Within vdW-DF3-opt2, CaBiO3 (C2/c) is found to have a calculated largest Eg near the Fermi energy of 1.029 eV and a calculated HOMO-LUMO energy gap ΔEHL of 1.029 eV.